Computed values

At the RPBE on r2SCAN geometries level, Al migration by the vacancy mechanism in Ni2Al3 (P-3m1) (self-diffusion, rich limits set by the pure elements or spontaneous vacancies, ignoring other compounds) (remark: the same calculation in r2SCAN missed its lab check; diffusion in real samples may be far faster) shows a Ni-rich activation energy for diffusion via equilibrium vacancies of 2.42 eV and an Al-rich activation energy for diffusion via equilibrium vacancies of 3.41 eV.